Simulation summary

## orthorhombic AuNaO (Cmme)
SevenNet-l3i5 (machine-learned potential) results
Debye temperature from elastic wave velocities: 120.3 K

## orthorhombic YCaRbTe3 (Cmcm)
MACE-MPA-0 (machine-learned potential) results
Debye temperature from elastic wave velocities: 130.0 K

## monoclinic Mg6SSe5 (Cm)
PET-OMat-S (machine-learned potential) results
Debye temperature from elastic wave velocities: 254.1 K

## Ga2AlInO6 (Cm), 1 + 1 superlattice
SevenNet-l3i5 (machine-learned potential) results
Debye temperature from elastic wave velocities: 494.0 K

## orthorhombic Hf2GeSiO8 (Cmmm)
MACE-MPA-0 (machine-learned potential) results
Debye temperature from elastic wave velocities: 587.0 K

## rhombohedral RuFeBi2O6 (R3), 1 + 1 superlattice
MACE-MPA-0 (machine-learned potential) results
Debye temperature from elastic wave velocities: 296.6 K

## CdMg3Se2S2 (Cm), 1 + 1 superlattice
PET-MAD-S 1.6+D3(BJ) (machine-learned potential) results
Debye temperature from elastic wave velocities: 265.1 K

## orthorhombic SnHfGeSiO8 (Cmm2), 1 + 1 superlattice
MACE-MPA-0 (machine-learned potential) results
Debye temperature from elastic wave velocities: 621.0 K